{"formula": "bare silicon (001) surface with a 2×1 reconstruction", "case": "band of the twist of SiH2 bonded to C and Ge (mixed with the rock of CH3 bonded to Si; one mode per cell) at the reacting site after the step SiH3CH3(g) → SiH2CH3* + H* (at the two atoms of one dimer (bare Si and bare Ge)), 2.4 nm² surface cell", "xc": "rev-vdW-DF2", "remark": "not checked against measurements; the product may have lower forms", "surface-normal component of the infrared intensity per cell [km/mol]": 0.0}
{"formula": "amorphous SiO2 surface model (OH coverage = 4.1 nm⁻²)", "case": "band of the torsion of OH bonded to Si (one mode per cell) at the reacting site before the step O-H* + SiMe3(NMe2) → O-SiMe2(NMe2)* + CH4, 1.5 nm² surface cell", "xc": "r2SCAN+rVV10", "remark": "not checked against measurements; one small patch, and a learned potential made the glass; less sure, as it couples to atoms that were held", "surface-normal component of the infrared intensity per cell [km/mol]": 22}